Simulation summary

Compound  Symmetry  System  Theory  Result
rhombohedral La9BiP6S2  R-3  -  r²SCAN  formation energy -1.9 eV/atom
hexagonal Ca3ZnAl2Si3  P-62m  spin-orbit: if heavy  r²SCAN with the coupling to phonons  Sommerfeld coefficient γ in r2SCAN, with any correction for spin-orbit coupling 9.40 mJ/(mol K²)